Simulation summary

Mo4ZrHfN6 (R3) by revPBE => density of states within about 0.4 eV of the Fermi energy 0.423 states/eV per atom
IrNi5Cu2Al8 (Cmmm), +2.4% uniaxial strain along [100] by rSCAN => density of states within about 0.4 eV of the Fermi energy 0.349 states/eV per atom
Pb3C2Ge (Cmc21), at 4 GPa by DFT-PBEsol => density of states within about 0.4 eV of the Fermi energy 0.340 states/eV per atom
ZrSiC2 (Pm) by DFT-PBEsol => density of states within about 0.4 eV of the Fermi energy 0.236 states/eV per atom
Cu2ZnSnSe4 (Amm2) by PBE+D3 => density of states within about 0.4 eV of the Fermi energy 0.222 states/eV per atom
SnMo6S8 Chevrel phase by MS2 (remark: doubtful) => density of states within about 0.4 eV of the Fermi energy 0.461 states/eV per atom
Sn2CuAg5 (P2_1/m), ε_[001] = +2.4%, uniaxial by DFT-PBEsol => density of states within about 0.4 eV of the Fermi energy 0.257 states/eV per atom, E(ε) − E(0) 2.088 meV/atom, tension-positive uniaxial stress 1.564 GPa
Ti3W4ZrSi8 (Pm), uniaxially strained by +1.5% along [100], zero transverse strain by DFT (r2SCAN) => density of states within about 0.4 eV of the Fermi energy 0.570 states/eV per atom, spin polarization near the Fermi level 3.19 %, largest local magnetic moment (spin contribution) 0.278 μB